ordered InGa0.5Al0.5O3 [Cm], (001)-plane biaxial strain: +1% by PBE => energy relative to the unstrained cell 1.193 meV/atom, mean in-plane stress, positive in tension 1.870 GPa
Ni3PtSi4 [R3], (0001)-plane biaxial strain: -1.5% by PBE => lattice constant a 6.462 Å, lattice constant c 8.155 Å, density 8.168 g/cm³, mean distance to the nearest neighbour 2.383 Å, shortest distance from Pt to its first shell of neighbours 2.478 Å, longest distance from Pt to its first shell of neighbours 2.852 Å
Cu3Pd2 [P4/mmm], strained +2.25% in shear between [110] and [001] by PBE (remark: doubtful) => density of states within about 0.2 eV of the Fermi level 0.417 states/eV per atom
Bi5AsSe3Te3 [P3m1], +3% biaxial strain in the (0001) plane by GFN1-xTB (tight binding) => energy relative to the unstrained cell 9.482 meV/atom, mean in-plane stress, positive in tension 1.834 GPa
Zr2TiSnS8 [C2/m], C2/m order with 67% unlike pairs by PBE => volume 23.3 Å³ per atom
tin monoselenide, nanosheet, in-plane εxx = εyy = +2% by HSE03 (remark: doubtful: the k-points may have missed a band edge, or a crossing of bands) => calculated band gap 1.26 eV
ZrVSe2Te2, sheet by PBEsol => calculated band gap 0.00 eV
MgOsYLa [F-43m] by r2SCAN => volume 23.8 Å³ per atom
Ti2ZrPb3O9 [Cmmm], external pressure of 7.5 GPa by r2SCAN => lattice constant a 5.599 Å, lattice constant b 16.78 Å, lattice constant c 3.983 Å, density 8.456 g/cm³, mean distance to the nearest neighbour 2.075 Å, shortest distance from Pb to its first shell of neighbours 2.529 Å
MnZn6O8 [Fm-3m] by PBE => volume 10.7 Å³ per atom
ordered W0.5Mo0.5S1.5Se0.5 [Cm], strained +2.25% in shear between [001] and [010] by PBE+D3(BJ) => energy relative to the unstrained cell 2.522 meV/atom, shear stress 2.001 GPa
W2TiCN2 [P3m1], external pressure of 2 GPa by PBEsol => density of states within about 0.4 eV of the Fermi level 0.487 states/eV per atom
CuZrSi2 [P4/nmm], -3% (001) biaxial strain, out-of-plane dimension fixed by r2SCAN => mean distance to the nearest neighbour 2.482 Å, shortest distance from Cu to its first shell of neighbours 2.358 Å, longest distance from Cu to its first shell of neighbours 2.529 Å
MoWP2Br2 [P-6m2] by PBE+D3(BJ) => lattice constant a 3.198 Å, lattice constant c 12.19 Å, density 7.714 g/cm³, mean distance to the nearest neighbour 2.539 Å
trigonal tellurium, external pressure of 6 GPa by LDA => lowest optical phonon at the zone centre (negative if imaginary) 77.33 cm⁻¹
ordered Ba0.5Sr0.5TiO3 [Amm2], +2.4% (001) biaxial strain, out-of-plane dimension fixed by SevenNet-l3i5+D3(BJ) (machine-learned potential) (remark: without LO-TO splitting) => highest zone-center phonon frequency 629 cm⁻¹